{"formula": "Sr2PdIn2", "sg": "C2/m", "xc": "DFT-r2SCAN", "formation energy [eV/atom]": -0.63}